Calculated properties

Cu3NbSe2S2 (space group Cmm2), Ti on Nb's site, in the growth that favours it most by r2SCAN with HSE06 band edges → formation energy with Fermi level at valence band top (charge 0) 0.65 eV, formation energy with Fermi level at valence band top (charge -1) 0.88 eV
HfS0.333Se2.667 (space group P21/m), randomly mixed alloy by r2SCAN+rVV10 → mixing energy 5.6 meV/atom, interaction parameter 0.075 eV per shared site, density 7.11 g/cm³, volume above Vegard's law 0.4 %
heazlewoodite-type Ni3Se2, neutral Se vacancy (VSe), at the Se-rich extreme by r2SCAN (remark: ends as Ni on Se's site beside a vacancy of Ni) → unrelaxed formation energy 3.87 eV
MgCdGe2As4 (space group I-4), neutral Ge vacancy (VGe), 2b position, fractional coordinates (0, 0, 0.5), germanium-rich conditions by r2SCAN+rVV10 (remark: ends as As on Ge's site beside a vacancy of As) → change of net moment 0.0 μB
SiC (space group F-43m), Mg migration by the interstitial mechanism, 3C, charge +2 by HSE06 → migration barrier (in all three dimensions) 2.61 eV
Dy2Mo3Si4(001) surface (space group P21/c), half a layer of Mo termination above Dy by r2SCAN → surface energy 2.20 J/m2
chalcopyrite AgGaSe2 (space group I-42d), Ga vacancy (VGa) by r2SCAN+rVV10 with HSE06 band edges (remark: further charges may be stable) → unpaired electrons (charge +2) 1, unpaired electrons (charge -1) 0.00, unpaired electrons (charge -2) 1, unpaired electrons (charge -3) 0.00
RuGa2 (space group Fddd), Si substituting for Ga (SiGa) by HSE06 → transition level above valence band (+1/0) 0.58 eV, transition level below conduction band (+1/0) 0.00 eV